DFT results

| formula | case | method | remark | harmonic frequency ω [1/cm] |
|---|---|---|---|---|
| a-SiO2 terminated by OH at an areal density of 4.1 nm⁻² | band of the Si-O stretch of OH bonded to Si (mixed with the bend of OH bonded to Si; motion of the slab's own bonds; the higher in wavenumber of 2 such; one mode per cell) at the reacting site after the step O-H* + SiCl4 → O-SiCl3* + HCl, 1.5 nm² per periodic cell | rev-vdW-DF2 | such values missed their lab check in r2SCAN+rVV10; one small patch, and a learned potential made the glass; the product may have lower forms; less sure, as it couples to atoms that were held | 939 |